Compound	Case	Theory	Remark	Result
a free-standing (111) film of 6 cation layers cut from monoclinic (P21/c) ZrO2	bare, doped with 1 Si for Zr per 49 Å² cell, dopants in the middle layers	LDA on r2SCAN+rVV10 geometries	not checked against measurements	E_sol (α-cristobalite in, m-ZrO2 out) 2.054 eV per Si; absolute value of the change in the vacuum potential jump on dopant incorporation 0.37 eV
slab model of the antipolar orthorhombic Pbca Hf0.5Zr0.5O2 (001) surface (free-standing, 6 cation layers)	indexed on a 10.0 × 5.2 × 5.1 Å cell, Hf and Zr in alternate planes, bare, doped with 1 Si for Hf per 53 Å² cell, dopants in the second cation layer	LDA on r2SCAN+rVV10 geometries	not checked against measurements	E_sol (α-cristobalite in, m-HfO2 out) 0.704 eV per Si; change in vacuum-level offset upon doping (face nearer the dopants minus far face) 0.91 eV